Within DFT (LDA), a sheet of AsI$_3$ is found to have an orientationally averaged effective hole mass (harmonic average) of 0.740 mₑ. Within SevenNet-0 (machine-learned potential), HfZrGe$_2$O$_8$ (space group I$\bar{4}$m2, no. 119) is found to have a G$_{VRH}$ of 79.58 GPa, an isotropic Young's modulus in the Voigt–Reuss–Hill (VRH) scheme of 209.9 GPa, a stiffness matrix element C11 of 337.8 GPa, a stiffness matrix element C12 of 82.70 GPa, a stiffness matrix element C13 of 126.9 GPa and a stiffness matrix element C33 of 403.3 GPa. Within WC, Mo$_4$SeTe$_7$ (space group Pm, no. 6) (+3% biaxial strain in the (001) plane) is found to have an orientationally averaged effective hole mass (harmonic average) of 1.415 mₑ. Ge$_5$Si$_9$ (space group C2, no. 5) (+1.6% biaxial strain in the (001) plane) was studied in PW91, where its computed minimum direct energy gap equals 0.813 eV.